First-principles data

TASK on r²SCAN geometries predicts that P-doped Si3Ge (P-4m2) with 12.5% of the Ge sites substituted (1.5×10²¹ cm⁻³) (neutral dopants arranged periodically in an ordered alloy, fixed undoped r2SCAN cell, without spin-orbit interaction) (remark: not checked against measurements) has a rigid-band Fermi level above the CBM of the pristine host at the same electron density of 0.611 eV and a rigid-band DOS at EF of the host at the same n-type carrier concentration of 6.1e+21 per eV per cm³.